LDA gives Se-site Cl in MoSeTe (P-6m2, hexagonal) (1 in every 8 substituted) (remark: doubtful: it includes the strain energy of another functional's geometry) an energy of substitution of 0.51 eV.

PET-OMAD-S (machine-learned potential) predicts that Ti-site Zr in Ti2WAl9 intermetallic (P4/mmm, tetragonal) (1 in every 4 substituted) has an energy of substitution of -0.34 eV.

LDA predicts that Ge substituting for Pb in SiPb (P63mc) (1 in 18) has an energy of substitution of -0.45 eV.

PET-OMat-S (machine-learned potential) predicts that Sb substituting for Te (4-fold site) in a sheet of LaTe3 (1 in 24) (remark: doubtful: a label or description may not fit the structure that was computed) has an energy of substitution of 0.26 eV.

LDA predicts that Ag-site Zn in Cs2YAgCl6 (cesium yttrium silver chloride) (Fm-3m, cubic) (1 in every 4 substituted) (remark: doubtful: it includes the strain energy of another functional's geometry) has an energy of substitution of 0.65 eV.

PBEsol gives V substituting for Ti in TiS2 (I41/amd) (1 in 8) an energy of substitution of 1.46 eV.

BLYP gives C-site B (site 4 of 4) in VSi3C4 (P3m1, trigonal) (1 in every 16 substituted) (remark: doubtful: it includes the strain energy of another functional's geometry) an energy of substitution of 1.58 eV.

PBE predicts that Au-site Pd in L21 LuAu2In (1 in every 16 substituted) has an energy of substitution of -0.32 eV.

r2SCAN gives P-site As (site 2 of 3) in TaNbMo4P6 (tantalum niobium molybdenum phosphide) (Cm, monoclinic) (1 in every 12 substituted) an energy of substitution of 0.86 eV.

r2SCAN+SOC predicts that Th-site La in ThPt2 intermetallic (Fd-3m, cubic) (1 in every 8 substituted) (remark: doubtful: it includes the strain energy of another functional's geometry) has an energy of substitution of -0.20 eV.

PET-OMAD-S (machine-learned potential) predicts that Ti-site Hf in rutile (TiO2) (1 in every 8 substituted) has an energy of substitution of -1.10 eV.

SevenNet-0 (machine-learned potential) predicts that N-site Ge in nitratine (NaNO3) (1 in every 6 substituted) has an energy of substitution of -0.76 eV.

PBE gives Sn-site Si in Ag2PbSnSe4 (silver lead tin selenide) (I-4, tetragonal) (1 in every 4 substituted) (remark: doubtful: it includes the strain energy of another functional's geometry) an energy of substitution of -0.20 eV.

PBE gives Ge-site In in KAgGeF6 (F-43m, cubic) (1 in every 4 substituted) an energy of substitution of 1.43 eV.

PBE predicts that Mg-site Ag (next to 2 P and 2 Se) in Mg4P2Se (P4/mmm, tetragonal) (1 in every 16 substituted) has an energy of substitution of 1.42 eV.

r2SCAN gives S-site Br (site 4 of 4) in WMo3S8 (tungsten molybdenum sulfide) (P-6m2, hexagonal) (1 in every 24 substituted) (remark: doubtful: it includes the strain energy of another functional's geometry) an energy of substitution of 2.02 eV.

PBE+D3(BJ) gives Li substituting for Cd in wurtzite CdS (P63mc) (1 in 18) (remark: doubtful: it includes the strain energy of another functional's geometry) an energy of substitution of 0.08 eV.

PBE gives C substituting for N (site 4 of 6) in GaSc2Al3N6 (Amm2) (1 in 12) (remark: doubtful: it includes the strain energy of another functional's geometry) an energy of substitution of 3.66 eV.

vdW-DF-cx gives Cu-site Pb in stannite Cu2ZnSnSe4 (1 in every 8 substituted) (remark: doubtful: it includes the strain energy of another functional's geometry) an energy of substitution of 0.59 eV.

PET-OMat-S (machine-learned potential) gives Se-site Sb (site 2 of 2) in NaPt2Se3 (sodium platinum selenide) (P6_3mc, hexagonal) (1 in every 12 substituted) an energy of substitution of 0.84 eV.

PBE+D3(BJ) gives Zn-site In in SnZnTe2 (tin zinc telluride) (R3m, rhombohedral) (1 in every 7 substituted) an energy of substitution of 0.46 eV.

r2SCAN+rVV10 predicts that Na-site Pb in NaMnO2 (sodium manganese oxide) (P2/c, monoclinic) (1 in every 8 substituted) (remark: doubtful: it includes the strain energy of another functional's geometry) has an energy of substitution of 3.53 eV.

vdW-DF-C09 gives Ir-site Ta in rutile-type IrO2 (1 in every 8 substituted) (remark: doubtful: it includes the strain energy of another functional's geometry) an energy of substitution of -5.87 eV.

r2SCAN gives Cl substituting for Te in PtBiTe (P213) (1 in 8) an energy of substitution of 0.16 eV.

PBE gives In substituting for Ga (site 2 of 2) in GaAl2N3 (P3m1) (1 in 8) an energy of substitution of 1.85 eV.

LAK predicts that Ga-site Mg in ScGaN2 (scandium gallium nitride) (R-3m, rhombohedral) (1 in every 7 substituted) (remark: doubtful: it includes the strain energy of another functional's geometry) has an energy of substitution of -0.37 eV.

BLYP predicts that O-site F (next to 2 Hf) in Ba3HfTi2O9 (barium hafnium titanium oxide) (Cmm2, orthorhombic) (1 in every 18 substituted) (remark: doubtful: it includes the strain energy of another functional's geometry) has an energy of substitution of 0.37 eV.

PBEsol gives Ge-site As in Si3C2Ge (P3m1, trigonal) (1 in every 4 substituted) (remark: doubtful) an energy of substitution of 1.21 eV.

PBE+D3(BJ) gives S-site As (next to 1 Sn and 2 Zr) in ZrSnS4 (zirconium tin sulfide) (P2/m, monoclinic) (1 in every 16 substituted) an energy of substitution of 2.31 eV.

MACE-MPA-0+D3(BJ) (machine-learned potential) gives N-site C (site 4 of 8) in SiGe5N8 (Pm, monoclinic) (1 in every 16 substituted) an energy of substitution of 2.49 eV.

PBE predicts that P-site Sn (site 1 of 2) in NbP (niobium phosphide) (Imm2, orthorhombic) (-3% biaxial strain in the (100) plane, 1/18 doping) has an energy of substitution of 3.89 eV.

SevenNet-0 (machine-learned potential) gives Cd-site In (next to 1 S and 3 Se) in Cd4SSe2Te (P3m1, trigonal) (1 in every 16 substituted) an energy of substitution of 0.15 eV.